First-principles data

At the PBE+D3(BJ) level, Nb substituting for Hf (site 2 of 4) in Hf2SSeTe2 (space group P3m1) (1 in 12) shows an a of 3.739 angstrom, a lattice constant c of 25.19 angstrom, an average bond length at the dopant site (6 nearest neighbors) of 2.819 angstrom and a change in cell volume per atom of -1.171 %. At the DFT (PBEsol) level, the (110) surface of TiNbRu2 (space group P4/mmm) (8.7 Å film) (remark: doubtful: it includes the strain energy of another functional's geometry) shows a surface energy of 2.59 J/m². According to PBE+D3(BJ), Sb substituting for W in NbWO4 (space group P-6m2) (under +1.5% of biaxial strain in the (0001) plane, 1 in 4) has an a of 2.935 angstrom, a lattice constant c of 9.812 angstrom, an average bond length at the dopant site (6 nearest neighbors) of 2.248 angstrom and a change in cell volume per atom of 0.185 %. According to BLYP, the AgW3(111) surface (space group Pm-3m) (9.2 Å film) has a vacuum work function of 4.45 eV. At the optB86b-vdW level, a sheet of r-BN (space group R3m) (1 layer) shows an ionization potential of 5.94 eV. At the PBEsol+D3(BJ) level, rock-salt SnAs shows a calculated E_gap of 0.00 eV. At the PBE+D3(BJ) level, a two-dimensional (2D) nanosheet of WSSe (space group P3m1) (1 layer) (remark: doubtful) shows a CBM depth below vacuum of 3.95 eV. According to DFT (PBE), AlGaPSb (space group R3m) has an a of 4.157 angstrom, a lattice constant c of 20.42 angstrom, a crystal density of 4.068 g/cc, an average nearest-neighbor distance of 2.468 angstrom and a shortest interatomic distance of 2.378 angstrom. At the r2SCAN meta-GGA level, Pd3RbKTe4 (space group Fdd2) shows a calculated E_gap of 0.57 eV. At the HSE06@PBE level, Al6Ga2PAs7 (space group Cm) shows a calculated E_gap of 2.13 eV. At the DFT (PBE) level, the wurtzite GaAs(11-20) surface (12.0 Å film) shows an ionization potential of 5.00 eV. When GaAs (F-43m) is measured, the ionisation energy is 5.56 eV. According to DFT-LDA, a two-dimensional (2D) nanosheet of SnZrS2Se2 (space group P2/m) (1 layer) has a vacuum work function of 6.26 eV. At the PBE+D3(BJ) level, a two-dimensional (2D) nanosheet of 2H-VS2 (space group P63/mmc) (4 layers) shows an average nearest-neighbor distance of 2.347 angstrom, a thickness t measured between outermost atomic centres of 20.53 angstrom and a mean interlayer distance of 5.846 angstrom. At the DFT (PBEsol) level, the point defect Se_i^{0} in pyrite-type PdSe2 (24-atom cell) shows an electronic DOS in a window of about ±0.4 eV centered on the Fermi energy of 0.493 states/eV per atom. According to DFT (PBEsol), the point defect Pb_Ge in Ni2ThGe2 (space group I4/mmm) (under +0.75% of biaxial strain in the (001) plane (on the ordered crystal's own axes), 1 in 10) has an a of 4.165 angstrom, a lattice constant c of 9.684 angstrom, an average bond length at the dopant site (5 nearest neighbors) of 2.655 angstrom and a change in cell volume per atom of 1.695 %. According to DFT (PBE), the fcc Ag(111) surface (9.6 Å film) has a vacuum work function of 4.42 eV. When it is measured, the work function is 4.6 eV (single crystal, (111) face, UPS secondary electron cutoff).